At the DD-PBE0 on HSE06 geometries level, Be on Al's site next to Be on Al's site in wurtzite AlN (space group P63mc) (charge -1, spin 1/2, about Cs symmetry, nucleus: N with 1 Be at 1.71 Å and 3 Al at 1.88 Å, 3.22 Å from the atom with the most spin) shows an isotropic ¹⁴N hyperfine coupling a of 1.80 MHz, an axial ¹⁴N hyperfine coupling b (A∥ = a + 2b) of 1.09 MHz, a quadrupole coupling eQVzz/h of ¹⁴N of -0.30 MHz and a net spin on the atom (in its Voronoi cell) of 0.018 electrons.

At the HSE06 hybrid DFT level, a pair made of a Be atom occupying a Ga lattice site and an In atom occupying a Ga lattice site in wurtzite gallium mononitride (space group P63mc) (charge 0, spin 1/2, about C1 symmetry, nucleus: N with 4 Ga at 1.95 Å, 2.99 Å from the atom with the most spin) shows an isotropic ¹⁴N hyperfine coupling a of 4.29 MHz, an axial ¹⁴N hyperfine coupling b (A∥ = a + 2b) of 2.56 MHz, a quadrupole coupling eQVzz/h of ¹⁴N of 0.23 MHz, a field-gradient asymmetry η of 0.49, a net spin on the atom (in its Voronoi cell) of 0.044 electrons and a net s spin on the atom (in its PAW sphere) of 0.002 electrons.

At the r2SCAN on HSE06 geometries level, a pair made of a C atom occupying a B lattice site and a Mg atom occupying a B lattice site in boron nitride (BN) (space group F-43m) (charge +1, spin 1/2, about Cs symmetry, nucleus: N with 4 B at 1.56 to 1.57 Å, 2.33 Å from the atom with the most spin, mean of 2 alike) (remark: in a test radical the isotropic part was over 25% off the all-electron value) shows an isotropic ¹⁴N hyperfine coupling a of 5.61 MHz and an axial ¹⁴N hyperfine coupling b (A∥ = a + 2b) of 3.87 MHz.